{"compound": "S1 Se1 Zr1", "space_group": "P2_1/m, monoclinic", "method": "r2SCAN+rVV10", "mass density [g/cm³]": 4.59, "decomposition energy ΔE_d (compound minus competing phases) [meV/atom]": 2, "cohesive energy E_c [eV atom⁻¹]": 5.60}